Q: What does ωB97X-D3(BJ) give for the gas-phase oxidative addition Ru(CH3)Cp(CO) + HI → RuH(CH3)CpI(CO)?
A: The 298 K reaction entropy at 1 bar is -165.8 J/(mol K) and the vibrational zero-point term in Δ$_{r}$H is 18.4 kJ/mol.

Task: estimate the ωB97X-D3(BJ) result for the gas-phase reaction WCl5 + Si(OCH3)(OSiH3)3 → W(CH3O)Cl4 + SiCl(OSiH3)3 (second reactant: a molecular model of a methoxy group; surface modeled: silica).
Answer: 298 K reaction entropy at 1 bar 18.6 J/(mol K) and vibrational zero-point term in Δ$_{r}$H -0.8 kJ/mol

Q: What does ωB97X-D3(BJ) give for CrO$_{2}$Cl$_{2}$ + H$_{2}$ → Cr(OH)$_{2}$Cl$_{2}$ (addition, gas phase)?
A: The 298 K reaction entropy at 1 bar is -86.2 J/(mol K) and the vibrational zero-point term in Δ$_{r}$H is 24.1 kJ/mol.

Q: What does ωB97X-D3(BJ) give for the gas-phase ligand exchange MoH2Cp2 + Al(CH3)3 → MoH(CH3)Cp2 + AlH(CH3)2?
A: The 298 K reaction entropy at 1 bar is -2.2 J/(mol K) and the vibrational zero-point term in Δ$_{r}$H is 2.2 kJ/mol.

Q: What does ωB97X-D3(BJ) give for the gas-phase proton-transfer reaction NbF$_{5}$ + H$_{2}$O$_{2}$ → Nb(OOH)F$_{4}$ + HF?
A: The 298 K reaction entropy at 1 bar is -20.6 J/(mol K) and the vibrational zero-point term in Δ$_{r}$H is -2.7 kJ/mol.

Task: estimate the ωB97X-D3(BJ) result for the gas-phase ligand exchange IrF6 + BH3 → IrHF5 + BH2F.
Answer: 298 K reaction entropy at 1 bar 46.6 J/(mol K) and vibrational zero-point term in Δ$_{r}$H 2.9 kJ/mol

Q: What does ωB97X-D3(BJ) give for the gas-phase ligand exchange TiF4 + Al(N(CH3)2)3 → Ti(N(CH3)2)F3 + Al(N(CH3)2)2F?
A: The 298 K reaction entropy at 1 bar is 42.8 J/(mol K) and the vibrational zero-point term in Δ$_{r}$H is -0.5 kJ/mol.

Q: What does ωB97X-D3(BJ) give for the gas-phase ligand exchange WOF4 + AlCl3 → WOClF3 + AlCl2F?
A: The 298 K reaction entropy at 1 bar is 20.0 J/(mol K) and the vibrational zero-point term in Δ$_{r}$H is -0.1 kJ/mol.

Task: estimate the ωB97X-D3(BJ) result for the gas-phase reaction SiCl(CH3)3 + SiH3NHSiH3 → Si(CH3)3(N(SiH3)2) + HCl (second reactant: a molecular model of an imide bridge; surface modeled: silicon nitride).
Answer: 298 K reaction entropy at 1 bar -35.4 J/(mol K) and vibrational zero-point term in Δ$_{r}$H -8.1 kJ/mol

Task: estimate the ωB97X-D3(BJ) (ωB97X-V for some structures) result for the gas-phase reaction Ru(C6H6) + Si(NH2)4 → RuH(NHSi(NH2)3)(C6H6) (second reactant: a molecular model of an amino group; surface modeled: silicon nitride) (remark: the new group bends back onto the metal, which a surface may not allow).
Answer: 298 K reaction entropy at 1 bar -180.3 J/(mol K) and vibrational zero-point term in Δ$_{r}$H 5.3 kJ/mol

Task: estimate the ωB97X-D3(BJ) result for the reaction RuCl₄(g) + SiH₃N(CH₃)₂(g) → Ru(N(CH₃)₂)Cl₃(g) + SiH₃Cl(g) (ligand exchange) (remark: a ground state's spin is unsure).
Answer: 298 K reaction entropy at 1 bar -3.6 J/(mol K) and vibrational zero-point term in Δ$_{r}$H 0.7 kJ/mol

Task: estimate the ωB97X-D3(BJ) result for MoO$_{2}$Br$_{2}$ + SiH$_{2}$Cl$_{2}$ → MoO(SiH$_{2}$ClO)Br$_{2}$Cl (addition, gas phase).
Answer: 298 K reaction entropy at 1 bar -168.2 J/(mol K) and vibrational zero-point term in Δ$_{r}$H 3.9 kJ/mol

Task: estimate the ωB97X-D3(BJ) result for the gas-phase reaction Al(CH3)3 + Si(OH)(NH2)3 → Al(OSi(NH2)3)(CH3)2 + CH4 (second reactant: a molecular model of a silanol on nitride; surface modeled: silicon nitride) (remark: the new group bends back onto the metal, which a surface may not allow).
Answer: 298 K reaction entropy at 1 bar -54.3 J/(mol K) and vibrational zero-point term in Δ$_{r}$H 5.9 kJ/mol

Q: What does ωB97X-D3(BJ) give for the gas-phase abstraction Ru(EtCp)2 + OH → Ru(cyclo[C(CH2CH2)CHCHCHCH])(EtCp) + H2O?
A: The 298 K reaction entropy at 1 bar is 16.2 J/(mol K) and the vibrational zero-point term in Δ$_{r}$H is -6.1 kJ/mol.

Q: What does ωB97X-D3(BJ) give for the gas-phase reaction HfCl4 + Si(OOH)(OSiH3)3 → Hf(OOSi(OSiH3)3)Cl3 + HCl (second reactant: a molecular model of a hydroperoxide; surface modeled: silica) (remark: the new group bends back onto the metal, which a surface may not allow)?
A: The 298 K reaction entropy at 1 bar is -67.9 J/(mol K) and the vibrational zero-point term in Δ$_{r}$H is -9.3 kJ/mol.

Q: What does ωB97X-D3(BJ) give for the gas-phase reaction HfCpCl3 + Si(NH2)4 → Hf(NH2)CpCl2 + SiCl(NH2)3 (second reactant: a molecular model of an amino group; surface modeled: silicon nitride) (remark: the pair has a much lower bound form, so the molecule may stay on the site instead)?
A: The 298 K reaction entropy at 1 bar is 15.9 J/(mol K) and the vibrational zero-point term in Δ$_{r}$H is -4.1 kJ/mol.

Task: estimate the ωB97X-D3(BJ) result for the gas-phase reaction MoO2Br2 + Si(NH2)4 → MoO2(NHSi(NH2)3)Br + HBr (second reactant: a molecular model of an amino group; surface modeled: silicon nitride) (remark: the pair has a much lower bound form, so the molecule may stay on the site instead; the new group bends back onto the metal, which a surface may not allow).
Answer: 298 K reaction entropy at 1 bar -25.4 J/(mol K) and vibrational zero-point term in Δ$_{r}$H -8.5 kJ/mol

Task: estimate the ωB97X-D3(BJ) result for the abstraction reaction SiH$_{2}$I$_{2}$ + H → SiHI$_{2}$ + H$_{2}$ in the gas phase.
Answer: 298 K reaction entropy at 1 bar 25.3 J/(mol K) and vibrational zero-point term in Δ$_{r}$H 2.2 kJ/mol

Q: What does ωB97X-D3(BJ) give for the gas-phase protolysis SiH2I2 + N2H4 → SiHI2NHNH2 + H2?
A: The 298 K reaction entropy at 1 bar is -35.6 J/(mol K) and the vibrational zero-point term in Δ$_{r}$H is -20.6 kJ/mol.

Q: What does ωB97X-D3(BJ) give for the exchange reaction SiCl(CH₃)₃(g) + AlCl₃(g) → SiCl₂(CH₃)₂(g) + Al(CH₃)Cl₂(g)?
A: The 298 K reaction entropy at 1 bar is 20.6 J/(mol K) and the vibrational zero-point term in Δ$_{r}$H is -2.4 kJ/mol.

Q: What does ωB97X-D3(BJ) give for the gas-phase ligand exchange Pt(MeCp)(CH3)3 + SiH2Cl2 → Pt(MeCp)(CH3)2Cl + SiH2ClCH3?
A: The 298 K reaction entropy at 1 bar is -2.0 J/(mol K) and the vibrational zero-point term in Δ$_{r}$H is 0.0 kJ/mol.

Q: What does ωB97X-D3(BJ) give for the oxygen-transfer redox reaction MoOCl$_{3}$(g) + CO(g) → MoCl$_{3}$(g) + CO$_{2}$(g)?
A: The 298 K reaction entropy at 1 bar is -13.7 J/(mol K) and the vibrational zero-point term in Δ$_{r}$H is 8.1 kJ/mol.

Task: estimate the ωB97X-D3(BJ) result for the gas-phase proton-transfer reaction Ga(CH$_{3}$)$_{3}$ + N$_{2}$H$_{4}$ → Ga(NH$_{2}$NH)(CH$_{3}$)$_{2}$ + CH$_{4}$.
Answer: 298 K reaction entropy at 1 bar -24.3 J/(mol K) and vibrational zero-point term in Δ$_{r}$H -1.1 kJ/mol

Task: estimate the ωB97X-D3(BJ) result for the ligand redistribution SiF$_{4}$(g) + SiH$_{3}$N(CH$_{3}$)$_{2}$(g) → SiF$_{3}$N(CH$_{3}$)$_{2}$(g) + SiH$_{3}$F(g).
Answer: 298 K reaction entropy at 1 bar 8.7 J/(mol K) and vibrational zero-point term in Δ$_{r}$H 0.2 kJ/mol

Task: estimate the ωB97X-D3(BJ) result for the silylation channel of the gas-phase MoCl$_{4}$ + SiH$_{4}$ reaction leading to Mo(SiH$_{3}$)Cl$_{3}$ + HCl.
Answer: 298 K reaction entropy at 1 bar 15.4 J/(mol K) and vibrational zero-point term in Δ$_{r}$H -2.1 kJ/mol

Task: estimate the ωB97X-D3(BJ) result for the vapor-phase conversion of Ru(CO)$_{3}$ into RuH(CH$_{3}$O)(CO)$_{3}$ via CH$_{3}$OH oxidative addition.
Answer: 298 K reaction entropy at 1 bar -164.6 J/(mol K) and vibrational zero-point term in Δ$_{r}$H -0.9 kJ/mol

Q: What does ωB97X-D3(BJ) (ωB97X-V for some structures) give for the gas-phase oxidative addition Ru(chd)(CO)2 + H2O → RuH(chd)(OH)(CO)2 (chd: 1,3-cyclohexadiene) (remark: a species has a lower, rearranged form)?
A: The 298 K reaction entropy at 1 bar is -140.8 J/(mol K) and the vibrational zero-point term in Δ$_{r}$H is 1.2 kJ/mol.

Q: What does ωB97X-D3(BJ) give for the gas-phase reaction Ru(dmbd)(CO)2 + Si(NH2)4 → RuH(NHSi(NH2)3)(dmbd)(CO)2 (second reactant: a molecular model of an amino group; surface modeled: silicon nitride; dmbd: 2,3-dimethylbutadiene) (remark: the pair has a much lower bound form, so the molecule may stay on the site instead; the new group bends back onto the metal, which a surface may not allow; the path may end in a higher isomer of the product)?
A: The 298 K reaction entropy at 1 bar is -189.0 J/(mol K) and the vibrational zero-point term in Δ$_{r}$H is 1.2 kJ/mol.

Q: What does ωB97X-D3(BJ) give for the gas-phase ligand exchange Ti(N(CH3)2)4 + Al(CH3)3 → Ti(N(CH3)2)3(CH3) + Al(N(CH3)2)(CH3)2?
A: The 298 K reaction entropy at 1 bar is -5.8 J/(mol K) and the vibrational zero-point term in Δ$_{r}$H is 4.1 kJ/mol.

Q: What does ωB97X-D3(BJ) give for the silylation channel of the gas-phase RhCl(CO)$_{2}$ + SiH$_{2}$Cl$_{2}$ reaction leading to Rh(SiHCl$_{2}$)(CO)$_{2}$ + HCl?
A: The 298 K reaction entropy at 1 bar is -20.9 J/(mol K) and the vibrational zero-point term in Δ$_{r}$H is -6.5 kJ/mol.

Q: What does ωB97X-D3(BJ) give for the gas-phase reaction WF6 + Si(CH3)(OSiH3)3 → W(CH3)F5 + SiF(OSiH3)3 (second reactant: a molecular model of a methyl; surface modeled: a low-k organosilicate)?
A: The 298 K reaction entropy at 1 bar is 35.4 J/(mol K) and the vibrational zero-point term in Δ$_{r}$H is -1.3 kJ/mol.

Q: What does ωB97X-D3(BJ) give for the gas-phase ligand exchange Rh(MeCp)(chd) + AlH3 → RhH(chd) + AlH2(MeCp) (chd: 1,3-cyclohexadiene)?
A: The 298 K reaction entropy at 1 bar is 56.1 J/(mol K) and the vibrational zero-point term in Δ$_{r}$H is 2.8 kJ/mol.